With r²SCAN, we obtain for LiCu3Ni4O8 [C2/m] a density of 6.47 g/cm³, an energy above competing phases of 55 meV/atom, a cohesive energy of 4.47 eV/atom and a states at Fermi level of 0.26 per eV per atom.

Calculations on Al₂Be₂Fe [C2/m] with r²SCAN yield a density of 3.43 g/cm³, a cohesive energy of 3.84 eV/atom and a states at Fermi level of 0.215 per eV per atom.

Calculations on full-Heusler Ba₂HgSn with GGA-PBE yield a density of 6.47 g/cm³ and a cohesive energy of 2.43 eV/atom.

Calculations on LaNaS₄ [C2] with r²SCAN yield a density of 3.34 g/cm³, an energy above competing phases of 41 meV/atom and a cohesive energy of 4.19 eV/atom.

With r²SCAN, we obtain for Ca4Mg3In [Im-3m] a density of 2.40 g/cm³, an energy above competing phases of 40 meV/atom, a cohesive energy of 2.21 eV/atom and a states at Fermi level of 0.66 per eV per atom.

With r²SCAN, we obtain for MgO₆Sr₂Te [C2/m] a density of 5.65 g/cm³, an energy above competing phases of -64 meV/atom and a cohesive energy of 5.01 eV/atom.

Calculations on Ti2SeS3 [Cm] with r²SCAN+rVV10 yield a density of 3.74 g/cm³, an energy above competing phases of 2 meV/atom and a cohesive energy of 5.09 eV/atom.

Calculations on GeLaPt [Pnma] with r²SCAN yield a density of 10.32 g/cm³, an energy above competing phases of 62 meV/atom, a cohesive energy of 5.64 eV/atom and a states at Fermi level of 0.76 per eV per atom.

With r²SCAN+U, we obtain for Mo3O8 [Cmmm] a density of 4.68 g/cm³, an energy above competing phases of 52 meV/atom and a states at Fermi level of 0.17 per eV per atom.

Calculations on Al₅Cu₂Ni [R3m] with r²SCAN yield a density of 4.54 g/cm³, an energy above competing phases of 2 meV/atom, a cohesive energy of 4.16 eV/atom and a states at Fermi level of 0.23 per eV per atom.

Calculations on BaMnS4 [I-42d] with r²SCAN yield a density of 3.27 g/cm³, an energy above competing phases of 178 meV/atom and a cohesive energy of 3.91 eV/atom.

With r²SCAN, we obtain for palladium tetrafluoride [R3̄] a density of 4.78 g/cm³, an energy above competing phases of 115 meV/atom and a cohesive energy of 2.77 eV/atom.

With r²SCAN, we obtain for H₆Li₂MgRu [P3̄1m] a density of 2.32 g/cm³, an energy above competing phases of 14 meV/atom and a cohesive energy of 2.95 eV/atom.

With r²SCAN+rVV10, we obtain for BaMg2Sb2 [P-3m1] a density of 4.44 g/cm³, an energy above competing phases of -112 meV/atom and a cohesive energy of 3.25 eV/atom. Measurements on BaMg2Sb2 (P-3m1) find a density of 4.47 g/cm³ (Al2CaSi2 type, X-ray density).

Calculations on CuMn₆P₅Rb₂ [I4mm] with r²SCAN yield a density of 4.11 g/cm³, an energy above competing phases of 7 meV/atom, a cohesive energy of 3.53 eV/atom and a states at Fermi level of 0.36 per eV per atom.

Calculations on zavaritskite (BiOF) [P4/nmm] with r²SCAN yield a density of 9.30 g/cm³ and an energy above competing phases of -24 meV/atom. In the lab, it shows a density of 9.21 g/cm³ (zavaritskite, calculated from X-ray cell).